Calculated properties

r²SCAN gives La2PtAu3 (space group Pmm2) (remark: elastically unstable) an elastic tensor component C11 of 95.8 GPa, an elastic tensor component C12 of 69.2 GPa, an elastic tensor component C13 of 42.5 GPa, an elastic tensor component C22 of 137 GPa, an elastic tensor component C23 of 120 GPa and an elastic tensor component C33 of 146 GPa.
r²SCAN gives BaLaAu (space group I4mm, No. 107) a barium electric field gradient (V_zz) of -4.67 ×10²¹ V/m², a quadrupole asymmetry parameter for barium of 0.00, an absolute value of eQV_zz/h at the barium nucleus of 26.7 MHz, a max. NQR freq. (Ba) of 13.3 MHz, a lanthanum electric field gradient (V_zz) of 6.10 ×10²¹ V/m² and a quadrupole asymmetry parameter for lanthanum of 0.00.
r2SCAN+rVV10 gives K3Ce3TiSe8 (space group R-3m, No. 166) a N(E_F) of 0.44 per eV per atom.
r²SCAN gives PrPd2Ga (space group Pnma, No. 62) an unscreened Drude plasma frequency ħω_p of 3.03 eV, a smallest principal Drude plasma energy ħω_p of 2.76 eV, a lowest volume plasmon energy E_p of 12.27 eV, a Q_LSP (−ε′/ε″) at 633 nm of 0.07, a percentage of solar radiation absorbed by an opaque slab of 43 % and a T_vis of a 10 nm film of 25 %.
r²SCAN predicts that BaZnGe (space group P63/mmc) has an absolute value of eQV_zz/h at the germanium nucleus of 14.8 MHz and a max. NQR freq. (Ge) of 2.47 MHz.
r2SCAN+U gives CoTcO5 (space group C2/c) an energy above the hull (EAH) of 92 meV per atom and a calculated density of 3.76 g cm⁻³.
r2SCAN+rVV10 predicts that C12H10Br2CdN4S2 (space group C2/c, No. 15) has a CBM effective mass of 25.00 m_e.
r2SCAN+rVV10 predicts that ordered Y2BiTe0.5Se0.5 (space group P2/m, No. 10) has a tellurium electric field gradient (V_zz) of -4.85 ×10²¹ V/m², a quadrupole asymmetry parameter for tellurium of 0.41, a selenium electric field gradient (V_zz) of -2.58 ×10²¹ V/m² and a quadrupole asymmetry parameter for selenium of 0.55.
r²SCAN predicts that HfPtCuZn (space group F-43m, No. 216) has an average Bader charge of Hf of 1.77 e, an average Bader charge of Pt of -1.66 e, an average Bader charge of Cu of -0.37 e and an average Bader charge of Zn of 0.25 e.
r²SCAN gives Sc2CrIrO8 (space group Cmmm, No. 65) a B/G of 2.25, a longitudinal sound velocity of 7.54 km/s, a transverse wave speed c_T of 3.99 km/s, an average sound speed v_avg of 4.46 km/s, a Debye temperature of 595 K and a minimum lattice thermal conductivity of 1.7 W/(m K).
r²SCAN predicts that Mn5Rh6Ge (space group Immm, No. 71) has an average volume per atom of 13.9 Å3/atom.
r2SCAN+rVV10 shifted to the HSE06 gap gives KAgSe2 (space group C2/c, No. 15) a zero-frequency electronic refractive index of 2.69, a high-frequency dielectric constant of 7.22, a real part of the complex refractive index at 589 nm of 3.68, an optical anisotropy Δn in the long-wavelength limit of 0.700, a refractive-index anisotropy at 589 nm of 1.637 and a direct-transition absorption onset at α = 1 × 10⁴ cm⁻¹ of 1.75 eV.
r²SCAN predicts that Sc3MgNi8 (space group R3m, No. 160) has a N(E_F) of 0.58 per eV per atom.
r²SCAN predicts that EuZn5 (space group P6/mmm) has an interband part of Im ε(ω) at a photon energy of 3 eV of 17 and an interband part of Im ε(ω) at a photon energy of 5 eV of 5.0.
r²SCAN predicts that Rh2MnIn (space group Fm-3m, No. 225) has a N(E_F) of 0.33 per eV per atom.
r²SCAN predicts that Cu4AgAu7 (space group P-1, No. 2) has a ρλ along the worst axis of 11.9 ×10⁻¹⁶ Ω m².